Simulation summary

| compound | system | functional | shortest bond length between an S atom of the adsorbate and an Ti atom of the surface [Å] |
|---|---|---|---|
| BuSH adsorbed on bare TiN(100) | molecular adsorption, coverage 0.86 nm⁻² | rev-vdW-DF2 | 2.69 |